Simulation summary

compound & symmetry & system & theory & remark & result \\
\hline
cubic indium oxide & - & Be at the In position (Be$_\text{In}$), charge +1, spin 1, on the In site with 6 O at a mean 2.19 Å, about C1 symmetry, nucleus: In with 6 O at 2.11 to 2.20 Å, 2.17 Å from the atom with the most spin & r2SCAN on HSE06 geometries & a lower, rearranged state exists; the isotropic part lacks core polarization & isotropic ¹¹⁵In hyperfine coupling a -65.9 MHz; axial ¹¹⁵In hyperfine coupling b (A∥ = a + 2b) -1.87 MHz \\
a-InGaZnO (In:Ga:Zn = 3:2:1) & - & Ga atom (with a share of the trapped electrons; neighbours O at 1.88, 1.90 and 1.91 Å; nearest metal In at 2.68 Å; 1.76 Å from the defect) at an O vacancy (charge 0; the missing O was bonded to 1 In, 2 Ga and 1 Zn; nearest metals Ga at 1.8 Å, In at 1.8 Å, Zn at 2.5 Å, Ga at 2.5 Å and Ga at 3.5 Å) & r2SCAN meta-GGA & a learned potential made the glass & gain of s electrons in the atom's sphere (relative to the same atom without the defect) 0.07 \\
indium zinc oxide (amorphous, 1 In per 3 Zn) & - & Zn atom (neighbours O at 1.97, 1.99 and 2.03 Å; H at 1.59 Å; nearest metal Zn at 2.75 Å; 1.59 Å from the defect) at an O vacancy with one H 3.9 Å away (charge -1; as H on metal; the missing O was bonded to 1 In and 3 Zn; the metals nearest to the vacant site are Zn at 1.5 Å, Zn at 1.7 Å, Zn at 1.8 Å, Zn at 2.6 Å and Zn at 2.9 Å) & HSE06 on r2SCAN geometries & such values missed their lab check; a learned potential made the glass; metals trap two of the electrons, and in HSE06 such forms are almost never as stable as charge +1 & quadrupole coupling C_Q of ⁶⁷Zn -24.2 MHz; field-gradient asymmetry η 0.15 \\
the reaction Mo(CH2CHCH2)4* → Mo(CH2CHCH2)3* + CH2CHCH2* on Mo(110) precovered with 9.1 NH per nm² & - & 1.75 nm² cell & r2SCAN+rVV10//rev-vdW-DF2 & the same calculation in rev-vdW-DF2 missed its lab check on clean surfaces' barriers; the layer has a lower arrangement that the search missed; any barrier to entering the layer is left out & energy of the transition state relative to the gas-phase reactant -1.41 eV \\
F-43m phase of BP with Ge-for-P substitution at 3.12% of the P positions (doping level 1.3×10²¹ cm⁻³) & - & periodic array of neutral dopants, at the undoped r2SCAN lattice, no spin-orbit coupling & TASK on r2SCAN geometries & not checked against measurements & Fermi level below the valence band edge 0.378 eV; Fermi level below the conduction band edge 1.741 eV \\
the fourth intermediate in the aqueous cleavage of the Ge-N bond of GeF3-NHGe(OH)3 (a cluster model of the oxidised surface of a nitride of Ge) by acid hydrolysis with H3O⁺ & - & 3 further explicit waters, etchant at 1 mol/L, associative path; at this point: adduct & ωB97M-V/SMD//B3LYP-D4 & - & Ge-N Wiberg bond order (bond to the leaving group) 0.48; intrinsic atomic orbital charge on the central Ge 1.81 e; intrinsic atomic orbital charge on the leaving N -0.88 e \\
wurtzite ZnO & P63mc & N on O's site next to interstitial Li, charge +1, spin 1/2, about Cs symmetry & HSE06 hybrid DFT & - & net spin on all the Li atoms 0.00 electrons; net spin on all the N atoms 0.73 electrons; net spin on all the O atoms 0.16 electrons; net spin on all the Zn atoms 0.10 electrons \\
missing C atom near the Al$_{2}$O$_{3}$/4H-SiC(0001) interface & - & 5.9 Å into the 4H-SiC from interface 2, the C face, (000-1), of 4H-SiC against Al2O3, at a site bonded to 4 Si & HSE06 hybrid DFT & one site in one model; this method missed its lab check & vertical level above valence band of 4H-SiC (charge +1 to 0) 2.34 eV; relaxation energy after the vertical transition (charge +1 to 0) 0.67 eV; vertical level above valence band of 4H-SiC (charge 0 to +1) 0.95 eV; relaxation energy after the vertical transition (charge 0 to +1) 0.72 eV; mass-weighted displacement ΔQ between the charge states (+1/0) 2.1 amu^½ Å \\
surface dissociation step Al(CH$_{3}$)ClF* + * → Al(CH$_{3}$)Cl* + F* on Al/Ru-terminated RuAl(110) & - & - & optB88-vdW//rev-vdW-DF2 & this method puts whole depositions too far uphill & reaction energy (each species adsorbed separately) 0.63 eV \\
NH$_{3}$-mediated Si–Ge bond hydrolysis in Si(GeH$_{3}$)$_{3}$–GeH$_{3}$ (SiGe cluster model) in water & - & 3 further explicit waters, etchant at 1 mol/L, associative path & LC-ωPBE-D3(BJ)/SMD//B3LYP-D4 & this method missed its lab check & Gibbs energy of the reactant complex relative to the separated reactants (25 °C) 25.3 kJ/mol; Gibbs energy of the first transition state relative to the separated reactants (Si-O forms and H transfer, 25 °C) 90.2 kJ/mol; Gibbs energy of the first intermediate relative to the separated reactants (adduct, 25 °C) 80.8 kJ/mol; Gibbs energy of the second transition state relative to the separated reactants (Si-Ge breaks, 25 °C) 104.6 kJ/mol; Gibbs energy of the second intermediate relative to the separated reactants (with the bond broken and a new group on the center, 25 °C) 78.7 kJ/mol; Gibbs energy of the third transition state relative to the separated reactants (H transfer, 25 °C) 83.1 kJ/mol \\
a-HfO$_{2}$/a-InGaZn$_{4}$O$_{7}$ stack & - & O atom (bonded to 1 H at 0.98 Å, 1 Ga at 1.99 Å and 1 In at 2.20 Å; bonded to the added H; 5.3 Å into the amorphous InGaZn4O7 from the interface) at Al on Zn's site with added H (charge +2; 3.6 Å into the amorphous InGaZn4O7 from the interface) in a stack & HSE06 ΔSCF & atoms' shifts narrowly missed their lab check; one small model of the interface & core-level O 1s binding-energy shift (relative to the mean line inside the amorphous InGaZn4O7 without the defect) 2.01 eV \\
monoclinic zirconia & P2$_{1}$/c & Cl at the O position (Cl$_\text{O}$), charge -1, at a 3-fold site of O, C1 symmetry, atom: the defect's Cl, with 3 Zr and 8 O as neighbours & RPBE at r2SCAN's lattice & - & single-atom (Einstein) wavenumber (stiffest axis, with all other atoms held) 417 cm-1 \\
the reaction CH3C(CH2)NH2* → CH2C(CH2)NH2* + H* on Al-terminated NiAl(100) & - & - & rev-vdW-DF2 & a much lower path may exist & C-H distance in the transition state (breaking bond) 1.40 Å; magnitude of the transition state's imaginary frequency (rigid slab) 892 cm-1; net Bader charge on the adsorbate in the transition state -1.08 e; zero-point correction to the forward barrier -0.16 eV \\
reaction Ni(dmap)2* → Ni(CH3N(CH3)CHCH(CH3)O)(dmap)* + H* on Ni/Si-terminated NiSi(111) precovered with 2.6 N(CH3)2 per nm² & - & 1.54 nm² cell, dmap: 1-dimethylamino-2-propoxide & rev-vdW-DF2 & this method missed its lab check on clean surfaces' barriers; the layer rearranges into a higher form than its reference, and a lower one may exist & activation barrier from the adsorbed reactant 2.11 eV \\
B at the coincidence interface of Cu(111) with Al-terminated α-Al2O3(0001) & - & one solute atom per 0.72 nm², matched at 13:4 surface cells, rotated by 13.9°, Al2O3 strained by -4.2% and -4.2% & r2SCAN meta-GGA & not checked against measurements; an idealized interface, with no sites tried inside the Al2O3; the cell's two interfaces act on each other across the thin layer; a lower, rearranged form isn't counted & segregation energy from an interstitial site in bulk Cu (negative if bound) (most stable site) -2.47 eV \\
C substituting for O, with H added, near the a-Al$_{2}$O$_{3}$/a-In$_{3}$GaZn$_{2}$O$_{8}$ interface & - & 2.3 Å into the amorphous In3GaZn2O8 from interface 1 & HISS & one site in one model; the glass itself may hold the carrier; the passivant doesn't stay bonded at the defect; includes a wider rearrangement of the stack; an unsure charge correction; its depth differs with its charge; the same calculation in HSE06 missed its lab check & transition level above valence band of amorphous In3GaZn2O8 (+7/+5) 2.96 eV \\